First-principles data

NbMoSe3Te in P-3m1, point defect S_Se (site 3 of 3), 1 of 18 replaced by HSE06 -> density of states within about 0.4 eV of the Fermi level 0.346 states/eV per atom
La2Cd2PSbO2 in P4mm by DSH -> calculated widest gap near the Fermi level 1.442 eV, calculated gap between filled and empty levels 1.442 eV
La3Rh2PtSn3 (10-10) in P-62m, 12.9 Å slab by r2SCAN -> surface energy 1.08 J/m²
PtAu4 in I4/m by OFR2 -> calculated band gap 0.00 eV
Ti2WCu in P4/mmm, point defect Va_Ti×, periodic cell with 32 atoms by PBEsol -> density of states within about 0.4 eV of the Fermi level 0.986 states/eV per atom
Pd5Bi2 in P-1 by PBEsol -> density of states within about 0.4 eV of the Fermi level 0.498 states/eV per atom
Sc5CuSe5S3 in Cm by BLYP (remark: doubtful: it includes the strain energy of another functional's geometry) -> formation energy -1.64 eV per atom
Ba2NiTe4O10Cl2 in P-1, point defect As_O (site 5 of 5), 1 of 20 replaced by BEEF-vdW -> net spin moment of the cell 2.998 μB, largest spin moment on one atom 1.526 μB
V2Ru3Ir3 in Pm, neutral vanadium on the Ru site (site 1 of 3), 32-atom cell, μi = μi(pure element) by SCAN+rVV10 (remark: doubtful: it includes the strain energy of another functional's geometry) -> formation energy -0.74 eV
MgZnSe2 in Pmc21 by HSE06 -> formation energy -1.13 eV per atom
HfTaC2 (101) in P4/nmm, 9.0 Å slab by optB88-vdW -> density of states within about 0.2 eV of the Fermi level 0.228 states/eV per atom
Hf2Se3Te in C2/m by MVS -> density of states within about 0.4 eV of the Fermi level 0.090 states/eV per atom
MoVPtWSe8 in P2 by rev-vdW-DF2 -> volume 21.1 Å³ per atom
FeAl6 in Cmcm, point defect Ni_Al (site 3 of 3), 1 of 24 replaced by r2SCAN -> lattice constant a 7.427 Å, lattice constant b 6.360 Å, lattice constant c 8.590 Å, mean distance from the doped site to its 11 nearest neighbours 2.708 Å, change in volume per atom -1.201 %
Y6Li2Cu10Sn3Ge9 in P2, far configuration by r2SCAN -> density of states within about 0.4 eV of the Fermi level 0.306 states/eV per atom, interaction energy of the pair (negative for attraction) -0.079 eV
PtPd5As in P4/mmm by HSE06 -> density of states within about 0.4 eV of the Fermi level 0.448 states/eV per atom
TiFePd4 in Cmmm, point defect Pd_Fe×, periodic cell with 36 atoms by HSE06 -> density of states within about 0.4 eV of the Fermi level 0.388 states/eV per atom, spin polarisation near the Fermi level -24.85 %, net spin moment of the cell 17.17 μB, largest spin moment on one atom 3.481 μB
HfPd5In4 in P4/mmm by PET-OMat-S (machine-learned potential) (remark: without LO-TO splitting) -> highest zone-center phonon 150 cm⁻¹
Ga2AlPSb2 in P1, point defect Al_Ga× (site 2 of 4), 36-atom cell, μi = μi(pure element) by PBEsol -> formation energy -0.17 eV
Ba2CuO3 in Immm, N substituting for O (next to 1 Cu), 16.7% N by r2SCAN -> lattice constant a 3.838 Å, lattice constant b 4.107 Å, lattice constant c 13.07 Å, mean distance from the doped site to its nearest neighbour 1.854 Å, change in volume per atom 0.902 %
Ni9Zn2Sb in P4/mmm, point defect P_Sb, 1 of 4 replaced by PBEsol -> substitution energy -0.57 eV
In2Ga2As3Sb in Fmm2, point defect Sn_Sb, 1 of 4 replaced by SOGGA -> calculated gap between filled and empty levels 0.000 eV
Fe3Pt2Ni7 in P4/mmm, point defect Mn_Ni (next to 4 Fe and 8 Ni), 1 of 28 replaced by PBEsol -> substitution energy 0.45 eV
In5GaSe3S3 in P3m1, point defect Te_Se (site 3 of 3), 16.7% Te doping by DD-r2SCANH+SOC -> calculated widest gap near the Fermi level 0.600 eV, calculated gap between filled and empty levels 0.600 eV